According to r²SCAN, D019 Co3W [P6_3/mmc, No. 194] has a largest atomic moment of 1.13 μB, a magnetisation of 0.00 T, a size of the spin polarisation at Fermi level of 0.00 % and a lead of parallel spins over the best other order of -24 meV per magnetic atom.

At the HSEsol level, VTi2O4 [Fdd2, No. 43] shows a largest atomic moment of 1.93 μB, a magnetisation of 0.16 T and a lead of parallel spins over the best other order of 6 meV per magnetic atom.